Computed values

- gas-phase reaction Sn(tBu)(NMe2)3 + NH3 → Sn(tBu)(NH2)(NMe2)2 + HNMe2: ωB97M(2)//PBE0-D3(BJ) (remark: not checked against measurements; the barrier from the reactants' complex may be much higher) enthalpy of activation at 298 K (one step, relative to separated reactants) 45.0 kJ mol⁻¹
- Mo3Al (space group No. 223), diffusion of interstitial F, p(HF) = p(H2) = 1 bar, assuming a dilute solution and no compound formation: PBEsol + harmonic transition-state theory on rescaled r²SCAN geometries and vibrations (remark: not checked against measurements) log10 permeability in atoms/(m·s) at 100 °C -40.8, log10 permeability in atoms/(m·s) at 400 °C -14.8, log10 permeability in atoms/(m·s) at 800 °C -2.6
- an isolated pair of neutral H and La atoms, lowest electronic state found, the interaction energy over the bare nuclei's repulsion: scalar-relativistic r²SCAN (remark: not checked against measurements; r2SCAN's free La atom has a configuration that isn't the lowest in CCSD(T)) screening function at an interatomic distance of 0.45 Å 0.104, screening function at an interatomic distance of 0.5 Å 0.0884, screening function at an interatomic distance of 0.6 Å 0.0644, screening function at an interatomic distance of 0.7 Å 0.0464, screening function at an interatomic distance of 0.8 Å 0.0329, screening function at an interatomic distance of 0.9 Å 0.0230
- reaction IrO2H(g) + e⁻ → Ir(O)H⁺(g) + O(g) + 2e⁻: ωB97M-V//ωB97X-D3(BJ) (remark: not checked against measurements; unsure, as CCSD(T) disagrees) thermodynamic energy threshold E_thr at 0 K 15.01 eV
- the aqueous oxidation of the Ge-Si bond of Ge(SiH3)(OH)2-SiH3 (a cluster model of SiGe) by H2O2, 2 further explicit waters, etchant at 1 mol/L, multistep oxidation: PBE0-D3(BJ)/SMD//B3LYP-D4 (remark: this method missed its lab check; ωB97M-V's barriers for Ge and SiGe are far above those from measured etch rates) overall free-energy barrier ΔG‡ (25 °C, largest climb from the reactants or any earlier minimum) 79.7 kJ mol⁻¹, log₁₀(k_TST/s⁻¹) per bond (25 °C, [etchant] = 1 M) -1.2
- amorphous SiO2 slab bearing 4.1 OH per square nanometer of surface, band of the O-H stretch of hydrogen-bonded OH bonded to Si (2 modes per cell) at the reacting site after the step O-H* + Si(nPr)(OMe)3 → O-Si(nPr)(OMe)2* + MeOH, 1.5 nm² per periodic cell: r²SCAN+rVV10 (remark: such values missed their lab check in r2SCAN+rVV10; one small patch, and a learned potential made the glass; the product may have lower forms) harmonic vibrational frequency of the band's lowest mode 3410 cm-1, max. harmonic freq. in the band 3441 cm-1, harmonic vibrational wavenumber for light polarised along the surface normal 3435 cm-1, harmonic vibrational frequency (E ∥ surface) 3422 cm-1
- PdCd (space group No. 123), single-crystalline, (101) top surface, I ∥ [010], specularity parameter p = 0 at all surfaces: r²SCAN + a Boltzmann size-effect model (remark: not checked against measurements; its bulk resistivity comes from a calculation that missed its lab check) resistivity of a 5 nm wide square wire at 295 K 45.2 μΩ cm, resistivity of a 10 nm wide square wire at 295 K 24.9 μΩ cm, resistivity of a 20 nm wide square wire at 295 K 14.5 μΩ cm
- 4H-SiC, Cr substitutional on Si (CrSi), energetically preferred configuration in each charge state: hybrid DFT (HSE06) (remark: a charge isn't stable at this strain; not checked against measurements) E_form(ε_biax = +2%) − E_form(ε_biax = 0), (001) plane, q = +1, EF = EV 11 meV, E_form(ε = +1%) − E_form(ε = 0), uniaxial σ ∥ [100], q = +1, EF = EV, lowest-energy orientation 16 meV